Simulation summary

Calculations on the etch step (*Si)2(*SiCl)GeCl + HCl(g) → (*Si)2GeCl2 + *SiHCl (HCl breaking the Ge-Si dimer bond; Ge in place of the reacting Si atom) on Si(100)-(2×1), with one Cl on each dimer atom (1.18 nm² cell) with ωB97M-V//r2SCAN+rVV10 (remark: r2SCAN+rVV10 missed its lab check on barriers; a lower path may exist) yield an activation barrier (from the adsorbed state) of 2.27 eV, a transition-state energy (relative to the separated reactants) of 2.09 eV and a reverse barrier of 1.87 eV.